According to r2SCAN+rVV10//rev-vdW-DF2, NH<sub>3</sub>* → NH<sub>2</sub>* + H* on Ir(111) with 2.5 Me-amd per nm² (1.61 nm² cell, Me-amd: N,N'-dimethylacetamidinate) (remark: the same calculation in rev-vdW-DF2 missed its lab check on clean surfaces' barriers; any barrier to entering the layer is left out) has an apparent activation barrier, referenced to the gas-phase reactant of 0.19 eV.
According to RPBE//rev-vdW-DF2, the reaction Ru(Me-amd)2(CO)2* → Ru(Me-amd)(CO)2* + Me-amd* on Ru(0001) precovered with 13.2 Al per nm² (1.59 nm² cell, Me-amd: N,N'-dimethylacetamidinate) (remark: the surface itself rearranges; the search may have missed a lower arrangement of the layer; DFT didn't follow the whole path) has an apparent activation barrier, referenced to the gas-phase reactant of 0.60 eV.
According to RPBE//rev-vdW-DF2, the decomposition of surface-bound CH<sub>3</sub>CH<sub>2</sub>OH to surface-bound CH<sub>2</sub>CH<sub>2</sub>OH and H on Mo(110) with 1.7 coadsorbed C<sub>6</sub>H<sub>6</sub> per nm² (1.75 nm² of surface per periodic cell) (remark: any barrier to entering the layer is left out) has an apparent activation barrier, referenced to the gas-phase reactant of 1.05 eV.